Formula & Symmetry & Method & Result \\
\hline
orthorhombic SrIr$_6$In$_6$ & Immm & r2SCAN & plasma frequency 3.61 eV; rms Fermi velocity 3.51 ×10⁵ m/s; resistivity times mean free path 15.5 ×10⁻¹⁶ Ω m²; lowest plasma frequency 2.33 eV; highest plasma frequency 5.28 eV; resistivity times mean free path along best axis 8.78 ×10⁻¹⁶ Ω m² \\
orthorhombic Y$_6$Rh$_2$Bi & Immm & r2SCAN & states at Fermi level with spin-orbit coupling 0.72 per eV per atom \\